Calculated properties

We ran DFT-r2SCAN on MgCdO2 (space group P4/mmm, no. 123) (remark: doubtful: it includes the strain energy of another functional's geometry) and found that its mixing enthalpy with respect to Fm-3m MgO and Fm-3m CdO is 166.5 meV per atom.